cubic diamond (carbon), magnesium–oxygen complex (Mg_C–O_C), charge +2, spin 1, about C3v symmetry by r2SCAN on HSE06 geometries -> sum of C atomic spin populations 1.88 electrons, sum of Mg atomic spin populations 0.12 electrons, sum of O atomic spin populations 0.00 electrons
amorphous phase of In-Ga-Zn-O with 1:3:6 cation stoichiometry, Ga atom (bonded to 5 O; 2.77 Å from the defect) at interstitial H (charge -1; as a hydroxyl; nearest metals Ga at 2.5 Å, Zn at 2.7 Å, Ga at 2.8 Å, Zn at 2.9 Å and In at 2.9 Å) by LAK on r2SCAN geometries (remark: such values missed their lab check; a learned potential made the glass; metals trap two of the electrons, and in HSE06 such forms are almost never as stable as charge +1; includes a lasting rearrangement of the glass) -> ⁷¹Ga quadrupolar coupling constant C_Q 24.4 MHz
amorphous phase of In-Ga-Zn-O with 1:4:1 cation stoichiometry, O atom (bonded to 3 Ga; 3.91 Å from the defect) at interstitial H (charge +1; as a hydroxyl; nearest metals Ga at 2.4 Å, Ga at 2.4 Å, Zn at 2.4 Å, Ga at 2.8 Å and Zn at 3.1 Å) by LAK on r2SCAN geometries (remark: such values missed their lab check; a learned potential made the glass) -> nuclear quadrupole coupling constant C_Q of ¹⁷O 4.21 MHz
gas-phase reaction Mo(N(CH3)2)4 + C6H5OH → Mo(OC6H5)(N(CH3)2)3 + HN(CH3)2, second reactant: a molecular model of a phenolic hydroxyl; surface modeled: an oxidised carbon mask, or a resist by ωB97X-D3(BJ) -> Mo–N bond distance (reacting bond, first reactant) 1.93 angstrom, Mayer bond order (MBO) of the reactive Mo–N bond in the first reactant 0.96, Hirshfeld partial charge on the Mo atom of the first reactant 0.64 e, length of the reacting H–O bond in the second reactant 0.96 angstrom, H–O Mayer bond order in the second reactant (reacting bond) 0.96
β-Si₃N₄(0001) with surface densities of 6.0 nm⁻² for NH₂ and 6.0 nm⁻² for NH, band of the antisymmetric Si-N stretch of NH bonded to two Si (one mode per cell) at the reacting site after the step N-H* + SiH3(NiPr2) → N-SiH3* + HNiPr2, 1.5 nm² cell by r2SCAN+rVV10 (remark: the product may have lower forms) -> mean internuclear distance r of the bonds taking part in the stretch 1.713 angstrom, Cartesian IFC between the bonded atoms in the bond direction 21.6 eV/Å², contribution of the assigned motion to the band 74 %
gaseous AsHMe2, name: dimethylarsine by G0W0@ωB97X-D3(BJ)//ωB97X-D3(BJ) (remark: not checked against measurements) -> BE of occupied level 7 (levels counted from the highest, degeneracies grouped) 22.4 eV, BE of occupied level 8 (levels counted from the highest, degeneracies grouped) 23.4 eV
amorphous phase of In-Ga-Zn-O with 3:1:1 cation stoichiometry, Zn atom (bonded to 4 O at 1.89 to 2.09 Å), defect-free, quenched sample 7 by HSE06 on r2SCAN geometries (remark: such values missed their lab check; a learned potential made the glass) -> C_Q(⁶⁷Zn) 27.1 MHz
bare amorphous Al2O3, etch step *AlF2 + HF(g) → *AlF2-F + H (on 1 O), where F is shared with Al (HF splitting its H-F bond; once the site has reacted with 2 HF), at a site with one Al that starts bonded to F at 1.67, F at 1.75, O at 1.87, O at 1.89 and O at 1.94 Å, 1.11 nm² cell by r2SCAN+rVV10 (remark: not checked against measurements; one patch of a glass that a learned potential made; other bonds change too) -> energy of the same dissociation relative to the separated reactants, product in its lowest-energy structure found even if bonded otherwise than in the equation -1.67 eV
Q³ α-cristobalite SiO₂(101) surface (4.9 SiOH nm⁻²), band of the Si-O stretch of OH bonded to Si (3 modes per cell) at the reacting site after the step O-HfCl3* + N2H4 → O-HfCl2(NHNH2)* + HCl (earlier: HfCl4 binds at O-H and loses Cl as HCl), 1.6 nm² cell by rev-vdW-DF2 (remark: not checked against measurements; the product may have lower forms) -> infrared intensity per cell for polarization perpendicular to the surface 84 km/mol
amorphous oxide of In and Zn in the atomic ratio 1:3, Zn atom (bonded to 4 O at 1.93 to 2.01 Å), defect-free, quenched sample 7 by HSE06 on r2SCAN geometries (remark: such values missed their lab check; a learned potential made the glass; the sign means little, as η is near 1) -> C_Q(⁶⁷Zn) -16.2 MHz
freestanding (0001)-oriented film of wurtzite ZnO (P63mc, 6 cation layers thick), 2×2 cell, with 3 × (OH⁻ added on the positive face and H⁺ added on the negative face) per 36 Å² cell by r2SCAN+rVV10 (remark: not checked against measurements) -> mean cation–O bond length for 3-coordinate O on the negatively polarized surface 1.91 angstrom, average partial charge (Bader) of O with cation coordination number 3 at the negative polar surface -1.26 e, average cation–OH bond length for 3-fold coordinated OH on the negative polar surface 2.05 angstrom, average Bader charge of OH coordinated to 3 cations on the negatively polarized surface -0.72 e
Ta-doped InGaZnO₄ (R3m, 4% of Ga sites, 4.9×10²⁰ cm⁻³), crystal with Ga and Zn in separate layers, periodic array of neutral dopants, at the undoped r2SCAN lattice, no spin-orbit coupling by r²SCAN (remark: not checked against measurements) -> average energy of the next-to-lowest Ta d-derived level within the conduction band, referenced to the valence-band maximum 4.31 eV, E − E_V at the bottom of the second-lowest Ta d conduction-band level 4.23 eV, top of the second-lowest Ta d-derived conduction-band level, measured from the valence band maximum 4.37 eV, occupation of the second-lowest conduction-band Ta d level 0.0 %, Ta-projected weight of the second-lowest Ta d level within the conduction band 45 %
a-InGaZnO₄ (6.9 OH/nm²), band of the bend of OH bonded to Ga and Hf (the lower in wavenumber of 2 such; one mode per cell) at the reacting site after the step O-H* + HfCl4 → O-HfCl3* + HCl, 1.2 nm² cell by GGA-PBEsol (remark: such values missed their lab check in r2SCAN+rVV10; one small patch, and a learned potential made the glass; the product may have lower forms) -> ω_harm 537 cm-1
monoclinic zirconia, strontium–tantalum complex (Sr_Zr–Ta_Zr), charge -2, spin 1/2, about C1 symmetry, nucleus: Zr with 7 O at 2.06 to 2.27 Å, 3.42 Å from the atom with the most spin by DD-PBE0 on HSE06 geometries -> Voronoi spin population of the atom 0.013 electrons
NiCl₂(101̄4) slab, reaction Ni(CH3COO)* + Cl* + CH3COOH(g) → Ni(CH3COO)2* + HCl(g) at a top Ni atom (originally bonded to 5 Cl), 1.44 nm² cell by HSE06-D3(BJ)//r2SCAN+rVV10 (remark: not checked against measurements) -> ΔE of ligand uptake 0.38 eV
reconstructed m-HfO₂(001) (initially bare) with 2.8 per nm² of O→2 Cl substitutions, recoil ejection of HfCl from the surface, kick along the outward normal to the group HfCl as a whole with ligands that it shared with its neighbours, which has 5 Hf-O, 1 Hf-Cl and 1 Cl-Hf bonds to the surface and whose Hf lies 3.62 Å below the highest atom, 1.06 nm² cell at 0 K by r²SCAN -> mean Bader charge on the bonded Cl neighbors before the kick -0.71 e, mean Bader charge on the bonded Hf neighbors before the kick 2.56 e, mean Bader charge on the bonded O neighbors before the kick -1.27 e
monoclinic gallium oxide, hafnium–lithium complex (Hf_Ga–Li_Ga), in its lowest form at each charge by HSE06 (remark: not checked against measurements) -> relaxation volume in charge state +1 with the Fermi level at the valence band maximum 10.3 Å^3, relaxation volume for q = +1, E_F at the CBM 17.7 Å^3
molybdenum diffusion along the Σ5 (210)[001] symmetric tilt grain boundary in fcc rhodium by RPBE (remark: the same calculation in r2SCAN missed its lab check) -> Q = E_f + E_m along [001] (E_f = 0 if no defect must form) 1.95 eV, Q = E_f + E_m along [12̄0] (E_f = 0 if no defect must form) 2.23 eV, activation energy in the easiest direction minus the bulk value -1.74 eV, Q_gb,min − Q_bulk + E_seg -1.79 eV
amorphous oxide of In and Zn in the atomic ratio 1:2, O atom (bonded to 4 Zn; 3.41 Å from the defect) at interstitial H (charge -1; as H on metal; nearest metals Zn at 1.6 Å, Zn at 1.9 Å, In at 2.2 Å, Zn at 3.0 Å and In at 3.4 Å) by r²SCAN (remark: such values missed their lab check; a learned potential made the glass; usually not the lowest form at this charge) -> nuclear quadrupole coupling constant C_Q of ¹⁷O 3.40 MHz, electric-field-gradient (EFG) asymmetry η 0.82
additional H atom in a-Cu₆₀Zr₄₀, in one cell, at the most stable site, with nearby atoms Zr 2.03, Zr 2.05, Zr 2.10, Zr 2.10 Å away by r²SCAN (remark: a learned potential made the glass) -> partial charge on hydrogen from Bader analysis -0.73 e, approximate V̄_H per atom 1.9 Å^3, Δμ_cell from adding H -0.31 μ_B, maximum host-atom displacement (Zr atom) 0.08 angstrom
gaseous NI2, name: nitrogen diiodide by binary-encounter-Bethe (BEB) theory on Hartree-Fock orbitals with an ωB97M-V threshold (remark: not checked against measurements; its ionization threshold is unsure) -> ionization rate constant K_iz for Maxwellian electrons at T_e = 2 eV 5.7e-16 m³/s, ionization rate constant K_iz for Maxwellian electrons at T_e = 3 eV 4.1e-15 m³/s
interstitial N in the subsurface of Co/Si-terminated CoSi(100), the most weakly bound atom of an adsorbed layer of 5.1 N atoms/nm² (4 per cell), with the others left on the surface, most stable site 2.15 to 4.3 Å deep by rev-vdW-DF2 -> maximum displacement of a substrate atom due to all N atoms in the supercell 0.49 angstrom, host-lattice strain energy per cell due to all N atoms 2.37 eV
N₂H₄(ads) → 2 NH₂(ads) on Ru(0001) with 11.8 preadsorbed F atoms per nm², 1.02 nm² cell by harmonic transition-state theory on rev-vdW-DF2 (remark: this method missed its lab check on clean surfaces' barriers) -> log10(k_f/s⁻¹) at 200 °C -2.0, log10(k_f/s⁻¹) at 300 °C 0.8, log10(k_f/s⁻¹) at 400 °C 2.8, 300 °C reverse rate constant per site at unit coverages, log10(k/s⁻¹) 3.2
a shorted capacitor of polar (Pca21) Hf0.5Zr0.5O2 (001) between Ti-ended TiN(111) electrodes, 8 cation planes thick, ordered alloy, rock-salt TiN strained to fit the film, abrupt single-domain model, polarization counted from cubic fluorite, with 1/2 O removed and 1/2 F added for each outermost cation at its top interface, polarized toward the top interface, at the interface that the polarization points toward by r2SCAN+rVV10 (remark: not checked against measurements; the film reconstructed here) -> greatest out-of-plane protrusion of the film's O atoms past its interfacial cation layer 1.37 angstrom